Formula	Symmetry	Functional	Cell volume per atom [Å^3/atom]
TiC2O6	C222, orthorhombic	optB88-vdW	11.6